{"formula": "SnInY2", "sg": "Amm2", "xc": "r2SCAN meta-GGA", "interband imaginary permittivity ε″ at 3 eV": 12, "interband imaginary permittivity ε″ at 5 eV": 12}